DFT results

Within r2SCAN, PtNi (P2/m) (remark: the magnetic order is undecided) is found to have a net magnetization of 0.62 μB per atom. In the lab, PtNi (disordered, Fm-3m) shows a saturation moment per atom of 0.25 μB (disordered, vibrating sample magnetometer).
Within r2SCAN+rVV10, Ba2SiTe2S2 (P2_1/m) is found to have a theoretical band gap of 1.85 eV.
Within r2SCAN+rVV10, Mn4(OH)9F7·H2O (P1) is found to have a net magnetization of 0.00 μB per atom.
α-Fe2SiO4 was studied in HSE06, where its theoretical band gap equals 3.13 eV.
Within r2SCAN, the (100) surface of Pd6YLa (P4/mmm) is found to have a surface energy per unit area of 1.50 J m-2.
The (102) surface of AgRhGd2 (P4/mmm) was studied in r2SCAN, where its E_vac − E_F equals 3.06 eV.
Within r2SCAN, the (0001) surface of Ti5Ta2Si2N10 (P-3m1) is found to have an E_vac − E_F of 5.32 eV.
Within DD-RSH-CAM with spin-orbit coupling, Ag2LiSbS4 (Pmn2_1) is found to have a theoretical excess of the smallest direct bandgap over the fundamental bandgap at the DD-RSH-CAM level of 0.00 eV.
Within HSE06, RuNaRb2Br6 (I4/m) is found to have a theoretical smallest direct band-gap energy E_g,dir of 2.10 eV.
MoBTe3 (P-3m1) was studied in r2SCAN+D4, where its E_form equals -0.13 eV per atom.
The (001) surface of Ti4HfN6 (Cmcm) was studied in r2SCAN, where its surface energy per unit area equals 1.81 J m-2.
LaNiGe2 (Cmcm) was studied in r2SCAN, where its density equals 7.36 g/cc, its energy relative to the most stable decomposition products equals -47 meV atom⁻¹, its cohesive energy of the solid equals 4.90 eV per atom and its DOS at E_F equals 0.45 per eV per atom.
Li5Te2Br (Imm2) was studied in r2SCAN, where its atomic volume equals 24.5 Å³ per atom.
Within HSE06, CrCuO4 (P2_1/c) is found to have a theoretical band gap of 2.90 eV.
Within G0W0@r2SCAN (with r2SCAN's spin-orbit coupling added), AlLuO3 (Pnma) is found to have a theoretical direct bandgap E_g,dir (G0W0 with SOC) of 8.72 eV and a lowest direct bandgap relative to the fundamental bandgap (one-shot GW with spin-orbit interaction) of 0.00 eV.
2H-CrS2 was studied in r2SCAN+rVV10, where its energy barrier for interlayer sliding equals 1.82 meV/Å² and its interlayer sliding barrier (at the harder gap if there are two) equals 1.82 meV/Å².
RhY3Sb3 (P3m1) was studied in r2SCAN, where its shear modulus G equals 39 GPa and its Young's modulus equals 99 GPa.
chalcopyrite ZnGeAs2 was studied in HSE06, where its theoretical band gap equals 0.98 eV. As measured, it has a band gap of 1.16 eV (chalcopyrite).
YLaO3 (C2/m) was studied in a learned potential, on slabs that it relaxed and DFT didn't, where its area-weighted surface energy of the Wulff shape (MLIP-relaxed slabs, no DFT relaxation) equals 1.06 J m-2, its area fraction of the dominant facet family in the Wulff shape (MLIP-relaxed slabs, no DFT relaxation) equals 26 %, its equilibrium crystal shape (ECS) flatness (slabs relaxed by ML potential, not DFT) equals 1.12, its elongation of the equilibrium crystal shape from slabs relaxed with a machine-learned potential rather than DFT equals 1.09 and its Wulff shape sphericity (MLIP-relaxed slabs, no DFT relaxation) equals 0.91.
Within r2SCAN, the (101) surface of Ga5Hg4KS12 (P1) is found to have a surface energy per unit area of 0.37 J m-2.
Within r2SCAN, AlY4LiSi2 (C2/m) is found to have a maximum magnetic moment on an individual atom of 0.05 μ_B, a saturation magnetisation μ_0M_s of 0.00 T, an absolute value of the spin polarization at E_F of 0.00 % and an energy of the lowest non-ferromagnetic order relative to the ferromagnetic state of -13 meV per magnetic atom.
NaSr4GdAg6(AsO4)6 (P1) was studied in r2SCAN (remark: the magnetic order is undecided), where its net magnetization equals 0.17 μB per atom.
Within SCAN, Os2ThSiC (Cmcm) is found to have a density of 13.81 g/cc and a DOS at E_F of 0.33 per eV per atom.
Within r2SCAN, cuprostibite (Cu2Sb) is found to have a density of 8.53 g/cc, a cohesive energy of the solid of 3.41 eV per atom and a DOS at E_F of 0.273 per eV per atom. Experimentally, it has a density of 8.339 g/cm³.
Within r2SCAN, Co3CuAl4 (Im-3m) is found to have a density of 6.14 g/cc, an energy relative to the most stable decomposition products of 25 meV atom⁻¹, a cohesive energy of the solid of 4.50 eV per atom and a DOS at E_F of 0.33 per eV per atom.
Pt5PaSi (P4/mmm) was studied in r2SCAN, where its E_form equals -0.93 eV per atom.
Pr2Hf2O7 (Fd-3m) was studied in r2SCAN (remark: 4f moments left out), where its net magnetization equals 0.00 μB per atom.
Within r2SCAN, Hf12TlGe4C6Bi (P-6) is found to have a net magnetization of 0.00 μB per atom.
The (101) surface of ReTa2RhBi12O28 (P1) was studied in r2SCAN, where its surface energy per unit area equals 0.59 J m-2.
Within r2SCAN, Li3Ca9Nd3Mg34Zn9 (R3m) is found to have a density of 2.71 g/cc, an energy relative to the most stable decomposition products of 33 meV atom⁻¹ and a DOS at E_F of 0.48 per eV per atom.
Within r2SCAN+U+rVV10, the (001) surface of NiHN3O9 (P1) is found to have a surface energy per unit area of 0.14 J m-2.
Within HSE06, Sn3HgMg2I12 (P-1) is found to have a theoretical band gap of 1.83 eV.